First-principles data

With r²SCAN, we obtain for monoclinic Fe₃PdP₈ (No. 10) (remark: metallic, and in good metals electrons carry most of the heat) a B/G ratio of 1.29, a longitudinal wave velocity of 7.99 km/s, a transverse elastic wave velocity v_t of 4.94 km/s, a Debye-averaged speed of sound of 5.45 km/s, a θ_Debye of 682 K and a κ_min of 1.8 W/m-K.

With r2SCAN+rVV10, we obtain for monoclinic Ba₆TeSe₃S₂ (No. 12) a B/G ratio of 1.73, a longitudinal wave velocity of 3.86 km/s, a transverse elastic wave velocity v_t of 2.20 km/s, a Debye-averaged speed of sound of 2.45 km/s, a θ_Debye of 221 K and a κ_min of 0.42 W/m-K.

Calculations on triclinic Nb₁₂MoO₃₃ (No. 1) with r²SCAN yield a B/G ratio of 2.49, a longitudinal wave velocity of 7.59 km/s, a transverse elastic wave velocity v_t of 3.88 km/s, a Debye-averaged speed of sound of 4.35 km/s, a θ_Debye of 539 K and a κ_min of 1.5 W/m-K.

Calculations on Hf2Zn2In (Cmmm) with r²SCAN (remark: metallic, and in good metals electrons carry most of the heat) yield a B/G ratio of 1.65, a longitudinal wave velocity of 4.41 km/s, a transverse elastic wave velocity v_t of 2.55 km/s, a Debye-averaged speed of sound of 2.83 km/s, a θ_Debye of 320 K and a κ_min of 0.76 W/m-K.

Calculations on TiPd6Pt (P4/mmm) with r²SCAN (remark: metallic, and in good metals electrons carry most of the heat) yield a B/G ratio of 3.10, a longitudinal wave velocity of 4.84 km/s, a transverse elastic wave velocity v_t of 2.30 km/s, a Debye-averaged speed of sound of 2.58 km/s, a θ_Debye of 313 K and a κ_min of 0.87 W/m-K.

Calculations on monoclinic lutetium molybdate (No. 15) with r²SCAN yield a B/G ratio of 2.19, a longitudinal wave velocity of 4.67 km/s, a transverse elastic wave velocity v_t of 2.49 km/s, a Debye-averaged speed of sound of 2.78 km/s, a θ_Debye of 353 K and a κ_min of 0.98 W/m-K.

With r²SCAN, we obtain for V2CoRh6 (Fmmm) (remark: metallic, and in good metals electrons carry most of the heat) a B/G ratio of 2.19, a longitudinal wave velocity of 6.07 km/s, a transverse elastic wave velocity v_t of 3.23 km/s, a Debye-averaged speed of sound of 3.61 km/s, a θ_Debye of 454 K and a κ_min of 1.2 W/m-K.

With r²SCAN, we obtain for rhombohedral HfZr₂N (No. 166) (remark: metallic, and in good metals electrons carry most of the heat) a B/G ratio of 1.90, a longitudinal wave velocity of 5.27 km/s, a transverse elastic wave velocity v_t of 2.93 km/s, a Debye-averaged speed of sound of 3.26 km/s, a θ_Debye of 371 K and a κ_min of 0.91 W/m-K.